With r2SCAN meta-GGA, we obtain for ordered Cd0.6Hg0.4S [R3m] (-1% axial strain in the [0001] direction) a lowest zone-centre optic mode frequency (negative when imaginary) of 19.45 1/cm. Calculations on Pd2ScZn2 [P-3m1] with GGA-PBEsol yield a lowest zone-centre optic mode frequency (negative when imaginary) of 90.85 1/cm. Calculations on HfO4Zn2 [Cmmm] with GGA-PBEsol yield a lowest zone-centre optic mode frequency (negative when imaginary) of 69.22 1/cm, a relative permittivity εr (electronic contribution, averaged over directions) of 4.659 and a mean long-wavelength refractive index of 2.158. With r2SCAN meta-GGA, we obtain for CuBS2 [I-42d] (+1.5% biaxial strain in the (100) plane) a lowest zone-centre optic mode frequency (negative when imaginary) of 101.9 1/cm, a relative permittivity εr (electronic contribution, averaged over directions) of 7.785 and a mean long-wavelength refractive index of 2.790. Calculations on CNbSiZr [P-6m2] with GGA-PBEsol yield a lowest zone-centre optic mode frequency (negative when imaginary) of 99.87 1/cm, a phonon contribution to the basal-plane electrical resistivity at room temperature of 33.30 μΩ cm, a 300 K lattice-scattering resistivity along c of 40.86 μΩ cm, an electron-phonon coupling parameter of 0.619 and a mean free path le of conduction electrons at room temperature of 4.536 nm. With r2SCAN meta-GGA, we obtain for Rb2NaAgTiSe4 [C222] (at 8 GPa) a lowest zone-centre optic mode frequency (negative when imaginary) of 18.11 1/cm, a relative permittivity εr (electronic contribution, averaged over directions) of 5.245 and a mean long-wavelength refractive index of 2.290. Calculations on Cd4S3Se [I4/mmm] (-1% uniaxial strain along [100]) with GGA-PBEsol yield a lowest zone-centre optic mode frequency (negative when imaginary) of 47.17 1/cm. Calculations on As4In2MgSn [I-42m] with r2SCAN meta-GGA yield a lowest zone-centre optic mode frequency (negative when imaginary) of 60.79 1/cm.